DFT results

* GaAl2P3 (Cc), holes: r2SCAN + SOC maximum PF/τ at room temperature 19 ×10¹⁰ W/(m K² s), maximum PF/τ at 600 K 52 ×10¹⁰ W/(m K² s), maximum PF/τ at 900 K 88 ×10¹⁰ W/(m K² s)